TiMoAlC in P6̄m2, No. 187, at 8 gigapascals / GGA-PBE / N(E) within ~0.2 eV of EF 0.505 states/eV per atom
Pb2Zn3S4Se in Imm2 / GGA-PBE / computed band gap Eg 0.66 eV
HfSn3Se8 in P-4m2, at 2 GPa / PBE+D3(BJ) (remark: doubtful: the average over energy may be far from the value at the Fermi level itself, and can even change the other way) / N(E) within ~0.4 eV of EF 0.244 states/eV per atom
ScZnInO₄ in R3m, No. 160, sheared by +1.5% between the [0001] and [11̄00] axes / GGA-PBE / electron effective mass 0.26 mₑ
ThPt2Si2 in P4/nmm, -1% biaxial strain in the (001) plane / CHGNet 0.3.0 (machine-learned potential) (remark: without LO-TO splitting) / highest phonon wavenumber at q = 0 (without LO–TO splitting) 279 cm^-1
wurtzite CdSe in P6₃mc, No. 186, biaxial ε∥ = -2.4%, (0001) plane / GGA-PBE / frequency of the lowest Γ-point optical mode (negative values denote imaginary frequencies) 29.62 cm^-1
Pb2MgS2Se in P-3m1, +3% biaxial strain in the (0001) plane / GGA-PBEsol / frequency of the lowest Γ-point optical mode (negative values denote imaginary frequencies) 48.75 cm^-1
Al2PBr in R-3m, at 2 GPa / GGA-PBE / computed band gap Eg 0.00 eV
W₂NbCN₂ in Pm, No. 6 / GGA-PBE / mean atomic volume 11.3 A^3/atom
TiFePtNi in Pmmm, No. 47 / r2SCAN+rVV10 (remark: doubtful: it includes the strain energy of another functional's geometry) / enthalpy of formation -0.56 eV atom⁻¹
HfPt₂CoSi₄ in Pm, No. 6 / GGA-PBE / mean atomic volume 15.4 A^3/atom
ErNi6Si6 in P6/mmm / GGA-PBE / mean atomic volume 12.7 A^3/atom
ZnC₂Se₂ in Pc, No. 7 / GGA-PBEsol / minimum first-shell distance around Zn 2.122 Å / first-shell Zn bond distance (max.) 2.510 Å
W3MoSi8 in P2/m / GGA-PBEsol / minimum first-shell distance around W 2.601 Å / first-shell W bond distance (max.) 2.618 Å
Zn₄SSe₂Te in P3m1, No. 156, +2.4% (0001) biaxial strain, out-of-plane dimension fixed / GLLB-SC / mh* (harmonic average over directions) 0.303 mₑ
K₂TaNbO₆ in P4mm, No. 99 / HSE06@PBE / computed band gap Eg 3.47 eV; vs lab value: KTa0.5Nb0.5O3 (alloy): band gap 3.6 eV